Calculated properties

Calculations on NbPd₂ [#71] ((100) plane strained biaxially by -2%) with PET-OMat-S (machine-learned potential) (remark: without LO-TO splitting) yield a top zone-centre optical mode of 204 cm-1. Calculations on ScPt₂Sn [#123] with r2SCAN yield an ab-plane ρ × λ of 13.65 10⁻¹⁶ Ω m² and a ρ0 × λ (∥ c) of 7.276 10⁻¹⁶ Ω m². With HSE06, we obtain for RhNiCu [P3m1] a calculated band gap of 0.00 eV. With PET-OMAD-S (machine-learned potential), we obtain for ScHfAuZn [#99] a formation enthalpy of -0.48 eV/atom. Calculations on RhPt2Ga2 [P-3m1] with LDA yield an elastic constant C33 of 284.9 GPa, an elastic constant C44 of 59.36 GPa, a Hill-averaged Poisson ratio of 0.350, a longitudinal sound velocity vl (polycrystalline) of 4.482 km s⁻¹, an aggregate shear-wave velocity VS of 2.151 km s⁻¹ and an elastic Debye temperature θD of 291.8 K. Calculations on TiNbMoZn [P4mm] with PBEsol yield a bulk resistivity at room temperature of 37.9 uOhm cm. With HSE06, we obtain for Pt4AgTiCu4 [Pmmm] (-3% biaxial strain in the (100) plane) a calculated band gap of 0.00 eV. Calculations on CuZnIn [#216] with PET-OMAD-S (machine-learned potential) yield a compression modulus of 79 GPa. Calculations on KNa₂Au₃P₂ [#166] (strained +1.5% in shear between [11̄00] and [0001]) with PET-MAD-S 1.6 (machine-learned potential) yield a lowest optical-branch frequency at the BZ center (negative for an imaginary mode) of 42.16 cm-1. Calculations on NiAl₄ [#166] with r²SCAN+SOC yield a mean atomic volume of 14.5 Å3/atom. With r²SCAN+D3(BJ), we obtain for SnPt₂S₂Se₄ [#5] an a of 6.353 Å, a lattice parameter b of 11.04 Å, a c-axis length of 5.889 Å, a ρ of 7.153 g cm⁻³, an average nearest-neighbor distance ⟨dNN⟩ of 2.466 Å and a β (conventional cell) of 92.81 degrees. Calculations on GeIn₂S₂Te₂ [#160] (at the lattice parameters of SnIn₂S₂Te₂) with optB88-vdW yield a density of states within about 0.2 eV of the Fermi energy of 0.308 states/eV per atom. With LDA, we obtain for Sc3SiC [Pm-3m] a formation enthalpy of -0.80 eV/atom. Calculations on TiSi₃Ge₄ [#6] with PET-OMat-S (machine-learned potential) yield a compression modulus of 62 GPa. With SevenNet-0 (machine-learned potential), we obtain for Mg₂RuInGa₂ [#12] a compression modulus of 66 GPa. With HSE06+D3(BJ), we obtain for NbMoSSe₃ [#156] a lowest optical-branch frequency at the BZ center (negative for an imaginary mode) of 32.82 cm-1. With PBEsol, we obtain for MgZn₂S₂Se [#156] a long-wavelength index of refraction (isotropic average) of 2.394. Calculations on Fe2AsPTe2 [P-1] with HSEsol yield a Voigt–Reuss–Hill shear modulus of 117.7 GPa, an E_Hill of 275.2 GPa, a maximum zone-centre vibrational frequency of the computational cell of 435.8 cm-1, an energy relative to the composition-weighted average of FePTe and FeAsTe in their P21/c forms of 8.124 meV/atom, a Hill-averaged Poisson ratio of 0.169 and a longitudinal sound velocity vl (polycrystalline) of 6.095 km s⁻¹. Calculations on BaTeBr [#71] with PET-OMAD-S+D3(BJ) (machine-learned potential) yield a lowest optical-branch frequency at the BZ center (negative for an imaginary mode) of 10.56 cm-1. With r2SCAN, we obtain for Bi2SeS [R3m] a lowest optical-branch frequency at the BZ center (negative for an imaginary mode) of -48.42 cm-1. Calculations on Ta2Ti2CN3 [Pm] (on the lattice of Ta2W2CN3) with PBEsol yield a density of states within about 0.2 eV of the Fermi energy of 0.634 states/eV per atom, a spin polarisation in the vicinity of the Fermi level of 9.14 % and a highest spin moment of any atom of 0.239 μB. Calculations on Sr2CdP2 [Cmc21] with r2SCAN yield a formation enthalpy of -1.10 eV/atom. With WC, we obtain for CdZn₃Se₃Te [#156] (uniaxial [112̄0] strain of -0.75%) a mean atomic volume of 24.9 Å3/atom. With DD-r²SCANH, we obtain for Cs₂LiInF₆ [#164] (strained +1.5% in shear between [112̄0] and [0001]) a calculated direct band gap of 11.21 eV.